{"compound": "monoclinic Co2O(PO4)", "space_group": "C2/c", "method": "r2SCAN+U", "mass density [g cm⁻³]": 4.39, "energy relative to competing phases [meV atom⁻¹]": 20}